Calculated properties

Zn2HgS2Se(100) surface (Imm2, no. 44), slab thickness = 5.9 Å by PET-OMAD-S (machine-learned potential) → E_surf 0.38 J m⁻²
NbP (I41md), (110) surface, 8.2 Å film by DFT (PBE) (remark: doubtful: it includes the strain energy of another functional's geometry) → E_surf 2.21 J m⁻²
wurtzite CdTe(10-10) surface (P63mc, no. 186), slab thickness = 15.9 Å by DFT (PBEsol) → E_surf 0.24 J m⁻²
Li4CaMgSi2 (R3m), (11-20) surface, 11.2 Å film by DFT (PBEsol) → E_surf 0.79 J m⁻²
AlBAs2(11-20) surface (R3m, no. 160), slab thickness = 5.6 Å by DFT (PBE) → E_surf 0.66 J m⁻²
fergusonite YNbO4 (C2/c), (010) surface, 5.5 Å film by DFT (PBEsol) → E_surf 1.30 J m⁻²
CoFe2(100) surface (Fmmm, no. 69), slab thickness = 7.0 Å by DFT (PBEsol) → E_surf 2.92 J m⁻²
LiI(110) surface (Fm-3m, no. 225), slab thickness = 4.2 Å by RPBE (remark: doubtful: it includes the strain energy of another functional's geometry) → E_surf 0.03 J m⁻²
Bi3SbSe2Te4(010) surface (Cm, no. 8), slab thickness = 6.4 Å by PET-MAD-S 1.6 (machine-learned potential) → E_surf 0.34 J m⁻²
MnSe2(001) surface (Pa-3, no. 205), slab thickness = 5.8 Å by MACE-MPA-0 (machine-learned potential) (remark: not the ground state) → E_surf 0.27 J m⁻²
ThGe2(001) surface (Cmcm, no. 63), slab thickness = 9.9 Å by PET-MAD-S 1.6 (machine-learned potential) → E_surf 0.99 J m⁻²
body-centered cubic Au(110) surface, slab thickness = 6.9 Å by DFT-LDA (remark: doubtful: it includes the strain energy of another functional's geometry) → E_surf 1.19 J m⁻²; vs experimental value: Au (fcc, Fm-3m): mean surface energy = 1.4 J/m²